Computed values

[r²SCAN] Be₂ClN₂Y (P6̄m2) (remark: doubtful): hole mass (harmonic mean over directions) = 1.197 m_e
[GGA-PBE] As₂B₇N₂P₃ (Imm2) (remark: doubtful: the gap is so narrow that the bands may be inverted): hole mass (harmonic mean over directions) = 0.307 m_e